Zn4SSe3 in Amm2 (-1.5% uniaxial strain along [010]) was studied in LMBJ, where its hole effective mass (harmonic mean over directions) equals 0.430 m₀. ZnGaAlS4 in I-4 (-2.4% biaxial strain in the (001) plane) was studied in r2SCAN+rVV10 (remark: doubtful), where its hole effective mass (harmonic mean over directions) equals 0.579 m₀. cubic Cs2LiYI6 in #225 (+1% uniaxial strain along [110]) was studied in r²SCAN (remark: doubtful), where its hole effective mass (harmonic mean over directions) equals 0.935 m₀. monoclinic K2Li2HfS4 in #12 was studied in AM05 (remark: doubtful), where its hole effective mass (harmonic mean over directions) equals 0.710 m₀. Within GGA-PBEsol, orthorhombic Ga2O3 in #63 (on the lattice of Al2O3) is found to have a hole effective mass (harmonic mean over directions) of 1.461 m₀. Within rSCAN, hexagonal LiICl2 in #194 (at 0.5 GPa) is found to have a hole effective mass (harmonic mean over directions) of 0.875 m₀. trigonal NaCaScF6 in #143 was studied in GGA-PBEsol (remark: doubtful), where its hole effective mass (harmonic mean over directions) equals 4.734 m₀. Rb2Na3Br5 in C2/m (+1% uniaxial strain along [001]) was studied in r²SCAN (remark: doubtful: differences from other cells or methods may come from unequal k-meshes, smearings or other settings), where its hole effective mass (harmonic mean over directions) equals 1.386 m₀, its E(ε) − E(0) equals 0.261 meV atom⁻¹ and its uniaxial stress σ (positive in tension) equals 0.181 GPa.